Simulation summary

## Rh$_4$GaSi$_3$ (R3, rhombohedral)
r2SCAN meta-GGA results
imaginary part of the interband dielectric function at 0.5 eV: 20
imaginary part of the interband dielectric function at 0.75 eV: 20
imaginary part of the interband dielectric function at 1 eV: 26
imaginary part of the interband dielectric function at 1.25 eV: 15
imaginary part of the interband dielectric function at 1.5 eV: 13
imaginary part of the interband dielectric function at 2 eV: 11